Computed values

We ran rVV10 on a free-standing 2D crystal of SnVS4 in P2/c (2-layer stack) and found that its ionization potential is 6.07 eV.
When the (101) surface plane of Hg2SiTe4 in I-42m (film thickness 11.1 Å) is calculated with DFT-r2SCAN, the surface energy is 0.15 J/m2.
We ran DFT-HSE06 on the (010) surface plane of BiAuPtBaSb in P21/m (film thickness 9.6 Å) and found that its calculated band gap is 0.00 eV.
When Ca12Sn3SiO4 in Im-3m is calculated with DFT-HSE06, the calculated band gap is 0.43 eV.